Compound  Case  Theory  Remark  Hf 4f binding-energy shift from gaseous HfF4 (Fermi-level reference for the solid, vacuum-level reference for the gas) [eV]
a-HfO2 between two TaN(001) contacts (4.8 extra O/nm²)  Hf atom (bonded to 6 O at 1.97 to 2.37 Å and 1 N at 2.19 Å; 2.2 Å from the defect's centre; 2.7 Å into the amorphous HfO2 from the electrode's outer plane) at an O vacancy (2.0 Å into the amorphous HfO2 from the electrode's outer plane) in a stack  LAK ΔSCF on r2SCAN geometries  atoms' shifts narrowly missed their lab check; one small model of the interface; the stack has a lower, rebuilt form; includes a wider rearrangement of the stack; atoms move off their sites; a final state screened by an electron from the metal, up to 1 eV under the poorly screened one; the oxide's binding energies are probably too high  -8.45
amorphous HfO2 between Pt(111) electrodes  Hf atom (bonded to 6 O at 2.04 to 2.50 Å and 1 N at 2.22 Å; bonded to the added N; 3.0 Å into the amorphous HfO2 from the electrode's outer plane) at interstitial N (0.9 Å outside the electrode's outer plane) in a stack  r2SCAN ΔSCF  atoms' shifts narrowly missed their lab check; one small model of the interface; the stack has a lower, rebuilt form; the oxide's binding energies are probably too high  -9.60
monoclinic HfO2(010) film with Mo(110) top and bottom electrodes and 5.6 × 10¹⁴ cm⁻² of extra oxygen  Hf atom (bonded to 6 O at 2.02 to 2.21 Å and 1 H at 2.15 Å; bonded to the added H; 3.2 Å into the monoclinic HfO2(010) from the electrode's outer plane) at H on O's site (1.8 Å into the monoclinic HfO2(010) from the electrode's outer plane) in a stack  LAK ΔSCF on r2SCAN geometries  atoms' shifts narrowly missed their lab check; one small model of the interface; a final state screened by an electron from the metal, up to 1 eV under the poorly screened one; the oxide's binding energies are probably too high  -8.57
orthorhombic Hf0.5Zr0.5O2 capacitor with W(001) electrodes  Hf atom (bonded to 1 H at 2.04 Å and 6 O at 2.06 to 2.26 Å; bonded to the added H; 2.9 Å into the orthorhombic Hf0.5Zr0.5O2 from the electrode's outer plane that the polarization points towards) at interstitial H (1.4 Å outside the electrode's outer plane that the polarization points towards) in a stack  LAK ΔSCF on r2SCAN geometries  atoms' shifts narrowly missed their lab check; one small model of the interface; a final state screened by an electron from the metal, up to 1 eV under the poorly screened one; the oxide's binding energies are probably too high  -8.65